formula & system & method & remark & result \\
\hline
the reaction H2* → 2 H* on Ru(0001) precovered with 3.1 Me-amd per nm² & 1.59 nm² cell, Me-amd: N,N'-dimethylacetamidinate & rev-vdW-DF2 & this method missed its lab check on clean surfaces' barriers; no saddle was found on the path & proposed-path peak energy vs. separately adsorbed products 0.86 eV; maximum energy along the proposed reaction path, relative to the gas-phase reactant -0.30 eV \\
the reaction O3* → O2* + O* on Rh(111) precovered with 1.3 hfac per nm² & 1.57 nm² cell, hfac: hexafluoroacetylacetonate & r2SCAN+rVV10//rev-vdW-DF2 & the same calculation in rev-vdW-DF2 missed its lab check on clean surfaces' barriers; no saddle, as the path falls straight to the products; the slab's lower magnetic state isn't used; a reactant or product has no intact minimum & proposed-path peak energy vs. separately adsorbed products 2.57 eV; maximum energy along the proposed reaction path, relative to the gas-phase reactant -3.21 eV \\
the reaction Si3H8* → SiH3SiH2* + SiH3* on Si-terminated NiSi2(111) precovered with 8.7 Cl per nm² & 1.15 nm² cell & RPBE//rev-vdW-DF2 & the surface itself rearranges; the layer rearranges into a higher form than its reference, and a lower one may exist; an adsorbed state may be short-lived; no saddle, and the path may rise further; the top lies below the separated reactants or products & proposed-path peak energy vs. separately adsorbed products -0.45 eV \\
decomposition of surface-bound O$_3$ to surface-bound O$_2$ and O on Ir(111) with 2.9 coadsorbed PF$_3$ per nm² & 1.03 nm² cell & r2SCAN+rVV10//rev-vdW-DF2 & the same calculation in rev-vdW-DF2 missed its lab check on clean surfaces' barriers; no saddle, as the path falls straight to the products & proposed-path peak energy vs. separately adsorbed products 2.19 eV; maximum energy along the proposed reaction path, relative to the gas-phase reactant -3.11 eV \\
AlH(CH$_3$)$_2$* → AlH(CH$_3$)* + CH$_3$* on the (111) face of Al$_3$Sc, Al/Sc-terminated, with 8.6 Br nm⁻² preadsorbed & 1.16 nm² cell & rev-vdW-DF2 & this method missed its lab check on clean surfaces' barriers; an adsorbed state may be short-lived; no saddle, and the path may rise further & proposed-path peak energy vs. separately adsorbed products 1.14 eV \\
reaction Si$_3$H$_8$* → SiH$_3$SiH$_2$* + SiH$_3$* on Si-terminated CoSi$_2$(111) whose surface already holds 6.3 CH$_2$CHCH$_2$ per nm² & 1.12 nm² cell & optB88-vdW//rev-vdW-DF2 & the same calculation in rev-vdW-DF2 missed its lab check on clean surfaces' barriers; the surface itself rearranges; the layer rearranges into a higher form than its reference, and a lower one may exist; the search may have missed a lower arrangement of the layer; no saddle, and the path may rise further & proposed-path peak energy vs. separately adsorbed products 1.60 eV \\
SiH$_2$Cl$_2$* → SiH$_2$Cl* + Cl* on TaSi$_2$(10$\bar{1}$2), Si-terminated, 7.9 CH$_3$ nm⁻² precoverage & 1.53 nm² cell & r2SCAN+rVV10//rev-vdW-DF2 & the same calculation in rev-vdW-DF2 missed its lab check on clean surfaces' barriers; the surface itself rearranges; the layer has a lower arrangement that the search missed; the layer rearranges into a higher form than its reference, and a lower one may exist; the barrier may be far too high, as the top wasn't joined to the reactant; no saddle, as the path falls straight to the products; further bonds break past the saddle & proposed-path peak energy vs. separately adsorbed products 3.18 eV \\